Relaxed structures from a DFT study of K on C's site in SiC (P63mc); 4H polytype, hexagonal (h) C site

They can include metastable forms, forms that only their symmetry keeps from distorting, and reference structures, such as a clean host or a free molecule. Many lattices were held, and may come from another functional.

A supercell with the defect (35 C, 1 K and 36 Si atoms, charge +1, net moment 2 μB), relaxed in r2SCAN:
72
Lattice="9.228 0 0 4.614 7.9917 0 0 0 10.0714" pbc="T T T"
Si 4.615 2.66 0.002
Si 6.156 5.33 0.002
Si 12.301 5.33 0.003
Si 9.229 1.776 1.73
C 3.077 0 1.882
C 6.153 0 1.883
C 1.579 2.687 1.87
C 4.616 2.66 1.881
C 7.652 2.687 1.87
C 6.156 5.33 1.881
C 9.229 5.329 1.882
C 12.302 5.33 1.882
C 4.615 7.946 1.87
Si 3.085 1.772 2.501
Si 6.146 1.772 2.501
Si 4.615 4.44 2.492
Si 7.691 4.448 2.501
Si 10.767 4.448 2.501
Si 6.161 7.1 2.501
Si 9.229 7.104 2.514
Si 12.298 7.1 2.502
C 3.088 1.743 4.386
C 6.148 1.744 4.387
K 9.229 1.775 4.366
C 4.616 4.44 4.366
C 7.716 4.462 4.388
C 10.741 4.461 4.386
C 6.186 7.112 4.385
C 9.229 7.104 4.406
C 12.273 7.115 4.387
Si 9.23 5.34 5.043
Si 7.702 7.986 5.042
Si 10.757 7.985 5.043
Si 4.615 2.687 5.054
Si 3.101 5.314 5.058
Si 6.133 5.318 5.054
Si 2.145 3.015 5.295
Si 7.088 3.012 5.295
Si 4.614 7.292 5.296
C 9.229 5.334 6.916
C 7.695 7.989 6.915
C 10.762 7.989 6.915
C 9.228 0.013 6.973
C 4.615 2.648 6.95
C 7.704 2.657 6.971
C 10.755 2.659 6.973
C 6.167 5.335 6.951
C 12.291 5.337 6.951
Si 1.557 0.878 7.553
Si 4.615 0.883 7.563
Si 7.673 0.877 7.554
Si 3.101 3.566 7.583
Si 6.129 3.566 7.584
Si 9.23 3.574 7.554
Si 4.615 6.188 7.584
Si 7.696 6.219 7.563
Si 10.762 6.219 7.565
C 1.557 0.878 9.427
C 4.615 0.886 9.449
C 7.672 0.877 9.428
C 9.229 3.574 9.428
C 7.693 6.218 9.449
C 10.764 6.217 9.45
C 3.093 3.562 9.454
C 6.137 3.562 9.453
C 4.615 6.197 9.454
Si 1.55 2.671 10.018
Si 7.68 2.671 10.018
Si 4.614 7.979 10.018
Si 9.228 5.336 10.066
Si 7.697 7.988 10.066
Si 10.76 7.988 10.066

A supercell with the defect (127 C, 1 K and 128 Si atoms, charge +1, net moment 2 μB), relaxed in r2SCAN:
256
Lattice="12.304 0 0 6.152 10.6556 0 0 0 20.1428" pbc="T T T"
Si 12.303 1.775 1.729
C 3.076 -0.001 1.878
C 6.152 0 1.885
C 9.228 0 1.878
C 1.579 2.687 1.867
C 4.616 2.665 1.879
C 7.687 2.665 1.878
C 10.723 2.689 1.867
C 3.078 5.328 1.879
C 6.151 5.327 1.865
C 9.225 5.329 1.878
C 12.304 5.328 1.878
C 4.614 7.987 1.877
C 7.689 7.988 1.878
C 10.765 7.991 1.885
C 13.842 7.991 1.885
C 6.152 10.605 1.867
Si 3.089 1.773 2.5
Si 6.152 1.777 2.511
Si 9.215 1.773 2.499
Si 4.621 4.443 2.504
Si 7.684 4.443 2.503
Si 10.763 4.453 2.5
Si 13.846 4.452 2.5
Si 6.152 7.096 2.502
Si 9.228 7.104 2.511
Si 12.305 7.107 2.515
Si 15.381 7.104 2.511
Si 7.7 9.758 2.5
Si 10.769 9.767 2.515
Si 13.84 9.767 2.515
Si 16.909 9.758 2.499
C 3.1 1.748 4.393
C 9.205 1.749 4.389
C 6.153 1.774 4.408
K 12.303 1.776 4.389
C 4.629 4.449 4.4
C 7.676 4.449 4.397
C 10.781 4.476 4.392
C 13.829 4.475 4.393
C 6.153 7.087 4.397
C 9.233 7.107 4.408
C 12.306 7.106 4.411
C 15.378 7.106 4.408
C 7.729 9.762 4.391
C 10.769 9.769 4.411
C 13.843 9.769 4.411
C 16.883 9.761 4.389
Si 6.153 5.328 5.038
Si 10.768 7.993 5.039
Si 13.841 7.993 5.039
Si 15.369 10.649 5.049
Si 12.305 10.654 5.039
Si 4.65 2.678 5.052
Si 7.657 2.681 5.051
Si 9.199 5.349 5.052
Si 12.305 5.344 5.051
Si 3.106 5.352 5.052
Si 4.612 7.955 5.051
Si 7.693 7.955 5.052
Si 9.242 10.648 5.051
Si 2.16 3.023 5.303
Si 10.138 3.027 5.305
Si 6.153 9.93 5.305
C 3.079 0 6.929
C 9.228 0 6.928
C 4.632 2.658 6.943
C 7.673 2.658 6.943
C 6.153 5.328 6.931
C 9.227 5.349 6.945
C 12.305 5.331 6.93
C 15.383 5.346 6.944
C 7.707 7.981 6.945
C 10.77 7.994 6.925
C 13.84 7.994 6.925
C 16.904 7.98 6.943
C 12.305 10.652 6.924
C 0.004 0.01 6.979
C 10.777 2.664 6.979
C 13.836 2.661 6.98
Si 1.551 0.88 7.578
Si 4.624 0.885 7.568
Si 7.68 0.885 7.568
Si 10.756 0.882 7.575
Si 3.11 3.571 7.591
Si 6.151 3.552 7.579
Si 9.195 3.573 7.588
Si 12.304 3.567 7.578
Si 4.614 6.214 7.579
Si 7.69 6.215 7.579
Si 10.764 6.225 7.57
Si 13.845 6.226 7.569
Si 6.154 8.84 7.588
Si 9.235 8.873 7.57
Si 12.304 8.879 7.558
Si 15.373 8.873 7.568
C 12.302 8.878 9.449
C 1.539 0.886 9.458
C 4.613 0.886 9.456
C 7.688 0.886 9.456
C 10.764 0.886 9.456
C 3.083 3.555 9.471
C 6.15 3.554 9.464
C 9.218 3.555 9.471
C 12.303 3.553 9.458
C 4.615 6.212 9.464
C 7.686 6.213 9.464
C 10.765 6.215 9.457
C 13.84 6.215 9.456
C 6.15 8.868 9.471
C 9.227 8.878 9.457
C 15.378 8.878 9.456
Si 1.54 2.665 10.082
Si 4.618 2.662 10.088
Si 7.685 2.663 10.088
Si 10.763 2.665 10.082
Si 6.151 5.327 10.091
Si 9.226 5.331 10.088
Si 12.304 5.331 10.084
Si 15.381 5.331 10.088
Si 4.611 7.988 10.088
Si 7.692 7.988 10.088
Si 10.767 7.992 10.08
Si 13.84 7.992 10.079
Si 6.152 10.652 10.081
Si 9.231 10.654 10.083
Si 12.304 10.653 10.079
Si 15.377 10.654 10.082
C 0 0 11.962
C 3.077 0 11.964
C 6.152 -0.001 11.961
C 9.228 0 11.963
C 1.539 2.664 11.963
C 4.616 2.663 11.968
C 7.689 2.663 11.967
C 10.766 2.664 11.963
C 3.076 5.33 11.968
C 6.152 5.328 11.97
C 9.229 5.33 11.967
C 12.304 5.329 11.964
C 4.613 7.991 11.967
C 7.692 7.991 11.967
C 10.767 7.992 11.962
C 13.842 7.992 11.961
Si 3.078 1.776 12.593
Si 6.153 1.774 12.595
Si 9.229 1.776 12.593
Si 12.305 1.777 12.591
Si 4.615 4.441 12.596
Si 7.691 4.441 12.596
Si 10.767 4.441 12.593
Si 13.843 4.441 12.593
Si 6.153 7.105 12.596
Si 9.231 7.106 12.595
Si 12.305 7.106 12.592
Si 15.379 7.106 12.595
Si 7.692 9.768 12.593
Si 10.768 9.768 12.592
Si 13.842 9.768 12.592
Si 16.919 9.768 12.593
C 3.079 1.777 14.482
C 6.154 1.776 14.483
C 9.23 1.777 14.481
C 12.306 1.778 14.481
C 4.616 4.442 14.485
C 7.693 4.442 14.485
C 10.769 4.442 14.482
C 13.844 4.442 14.482
C 6.154 7.106 14.485
C 9.232 7.107 14.483
C 12.306 7.108 14.481
C 15.38 7.107 14.483
C 7.693 9.769 14.482
C 10.77 9.769 14.481
C 13.843 9.769 14.481
C 16.92 9.769 14.481
Si 0.001 0 15.099
Si 3.08 -0.001 15.099
Si 6.153 0 15.104
Si 9.227 0 15.099
Si 1.54 2.665 15.099
Si 4.616 2.664 15.102
Si 7.69 2.664 15.102
Si 10.767 2.665 15.099
Si 3.077 5.33 15.102
Si 6.153 5.329 15.105
Si 9.23 5.33 15.102
Si 12.305 5.332 15.099
Si 4.614 7.993 15.102
Si 7.693 7.993 15.102
Si 10.768 7.993 15.104
Si 13.842 7.993 15.104
C 1.54 2.665 16.985
C 4.616 2.662 16.986
C 7.688 2.662 16.986
C 10.765 2.665 16.985
C 6.152 5.328 16.99
C 9.229 5.331 16.986
C 12.304 5.334 16.983
C 15.38 5.331 16.986
C 7.693 7.991 16.986
C 10.768 7.993 16.991
C 13.841 7.993 16.991
C 16.916 7.991 16.986
C 6.153 10.653 16.985
C 9.233 10.653 16.983
C 12.304 10.654 16.991
C 15.376 10.653 16.983
Si 1.544 0.884 17.599
Si 4.615 0.887 17.616
Si 7.688 0.887 17.616
Si 10.759 0.884 17.599
Si 3.082 3.555 17.606
Si 6.151 3.551 17.615
Si 9.221 3.555 17.605
Si 12.304 3.559 17.599
Si 4.613 6.215 17.615
Si 7.69 6.215 17.615
Si 10.765 6.217 17.616
Si 13.842 6.217 17.616
Si 6.151 8.871 17.605
Si 9.229 8.878 17.616
Si 12.304 8.879 17.621
Si 15.378 8.878 17.615
C 1.554 0.877 19.488
C 4.615 0.886 19.512
C 7.685 0.886 19.512
C 10.747 0.877 19.489
C 6.15 3.55 19.508
C 3.088 3.558 19.495
C 9.212 3.557 19.494
C 12.302 3.57 19.488
C 4.612 6.214 19.508
C 7.689 6.214 19.509
C 10.763 6.216 19.512
C 13.842 6.216 19.512
C 6.15 8.862 19.494
C 9.227 8.875 19.512
C 12.302 8.878 19.517
C 15.377 8.876 19.512
Si 6.151 -0.001 20.136
Si 1.549 2.67 20.077
Si 4.617 2.664 20.128
Si 7.685 2.664 20.127
Si 10.753 2.671 20.077
Si 3.078 5.329 20.128
Si 6.151 5.327 20.123
Si 9.225 5.329 20.128
Si 12.303 5.336 20.124
Si 4.612 7.987 20.127
Si 7.69 7.987 20.128
Si 10.765 7.991 20.136
Si 13.841 7.991 20.136
Si 6.152 10.64 20.077
Si 9.235 10.65 20.124
Si 15.372 10.65 20.124

A supercell with the defect (35 C, 1 K and 36 Si atoms, charge +1, net moment 2 μB), relaxed in HSE06 with r2SCAN's correction to the forces for the k-mesh:
72
Lattice="9.2062 0 0 4.6031 7.9728 0 0 0 10.0483" pbc="T T T"
Si 4.6 2.651 0.003
Si 6.138 5.315 0.003
Si 12.268 5.315 0.004
Si 9.21 1.774 1.729
C 3.07 -0.001 1.878
C 6.137 -0.001 1.879
C 1.576 2.68 1.864
C 4.604 2.653 1.878
C 7.633 2.68 1.864
C 6.141 5.316 1.878
C 9.207 5.316 1.879
C 12.272 5.317 1.879
C 4.604 7.926 1.864
Si 3.08 1.769 2.495
Si 6.134 1.769 2.496
Si 4.607 4.431 2.488
Si 7.676 4.44 2.495
Si 10.743 4.44 2.496
Si 6.148 7.084 2.495
Si 9.21 7.089 2.509
Si 12.271 7.085 2.496
C 3.084 1.745 4.376
C 6.141 1.747 4.378
K 9.215 1.776 4.355
C 4.611 4.434 4.359
C 7.705 4.457 4.378
C 10.721 4.456 4.377
C 6.178 7.102 4.375
C 9.214 7.094 4.396
C 12.252 7.106 4.377
Si 4.605 2.68 5.039
Si 3.093 5.306 5.043
Si 6.124 5.311 5.038
Si 9.211 5.332 5.032
Si 7.687 7.97 5.031
Si 10.734 7.97 5.032
Si 2.138 3.009 5.284
Si 7.081 3.005 5.283
Si 4.606 7.281 5.284
C 4.605 2.643 6.93
C 6.152 5.322 6.931
C 9.208 5.322 6.901
C 12.262 5.324 6.932
C 7.677 7.97 6.9
C 10.737 7.97 6.901
C 9.207 0.012 6.96
C 7.685 2.651 6.958
C 10.731 2.653 6.96
Si 1.551 0.873 7.539
Si 4.601 0.879 7.546
Si 7.652 0.872 7.539
Si 9.206 3.564 7.54
Si 7.674 6.202 7.546
Si 10.735 6.202 7.547
Si 3.093 3.556 7.568
Si 6.111 3.556 7.569
Si 4.602 6.169 7.568
C 1.545 0.871 9.408
C 4.597 0.879 9.427
C 7.648 0.871 9.409
C 3.082 3.549 9.433
C 6.114 3.549 9.432
C 9.2 3.559 9.41
C 4.597 6.175 9.433
C 7.667 6.197 9.427
C 10.733 6.197 9.428
Si 1.546 2.664 9.994
Si 7.655 2.664 9.995
Si 9.203 5.322 10.044
Si 4.6 7.954 9.994
Si 7.675 7.967 10.043
Si 10.731 7.967 10.044

A supercell with the defect (35 C, 1 K and 36 Si atoms, charge +1, net moment 2 μB), relaxed in PBEsol with r2SCAN's correction to the forces for the k-mesh:
72
Lattice="9.2371 0 0 4.6185 7.9995 0 0 0 10.0796" pbc="T T T"
Si 4.613 2.659 0.003
Si 6.158 5.334 0.003
Si 12.308 5.333 0.004
Si 9.241 1.779 1.739
C 6.156 -0.001 1.885
C 1.581 2.69 1.869
C 4.619 2.663 1.884
C 7.657 2.689 1.87
C 6.161 5.333 1.884
C 9.236 5.334 1.885
C 12.313 5.334 1.887
C 4.619 7.951 1.869
C 7.699 7.998 1.882
Si 3.09 1.773 2.501
Si 6.154 1.775 2.502
Si 4.622 4.445 2.496
Si 7.7 4.454 2.502
Si 10.778 4.454 2.505
Si 6.17 7.108 2.501
Si 9.24 7.112 2.518
Si 12.311 7.109 2.505
C 3.096 1.745 4.387
C 6.161 1.752 4.393
K 9.259 1.775 4.373
C 4.629 4.448 4.376
C 7.73 4.469 4.393
C 10.754 4.468 4.39
C 6.203 7.128 4.387
C 9.245 7.116 4.41
C 12.292 7.133 4.39
Si 7.715 7.995 5.049
Si 4.611 2.685 5.052
Si 3.105 5.324 5.061
Si 6.143 5.339 5.052
Si 9.244 5.35 5.051
Si 10.77 7.994 5.051
Si 2.146 3.02 5.303
Si 7.12 3.006 5.291
Si 4.62 7.305 5.303
C 4.623 2.652 6.95
C 6.173 5.336 6.95
C 9.238 5.339 6.924
C 7.702 7.997 6.923
C 10.772 7.996 6.924
C 9.237 0.014 6.984
C 7.707 2.661 6.976
C 10.764 2.66 6.984
C 12.301 5.342 6.953
Si 1.554 0.877 7.564
Si 4.617 0.882 7.569
Si 7.677 0.874 7.563
Si 3.103 3.568 7.586
Si 6.129 3.568 7.596
Si 9.236 3.575 7.563
Si 4.616 6.19 7.586
Si 7.7 6.222 7.569
Si 10.771 6.222 7.571
C 1.548 0.875 9.44
C 7.673 0.874 9.44
C 9.23 3.57 9.44
C 4.611 0.882 9.455
C 3.092 3.562 9.46
C 6.133 3.561 9.463
C 4.611 6.193 9.46
C 7.691 6.217 9.455
C 10.768 6.218 9.459
Si 1.552 2.674 10.024
Si 7.68 2.672 10.026
Si 4.614 7.978 10.024
Si 9.232 5.339 10.075
Si 7.7 7.994 10.074
Si 10.765 7.994 10.075
